Simulation summary

| compound | space group | functional | formation energy [eV/atom] | observed |
|---|---|---|---|---|
| Pb3HgSeTe3 | Amm2 | SCAN | -0.32 | - |
| PtS | R3m | SevenNet-0 (machine-learned potential) | -0.21 | PtS (cooperite, P42/mmc): formation enthalpy = -81.6 kJ/mol |
| Zn2CdMgTeSe3 | Cm | r²SCAN | -0.88 | - |
| Zr3LaN4 | Pm-3m | PET-OMAD-S (machine-learned potential) | -1.49 | - |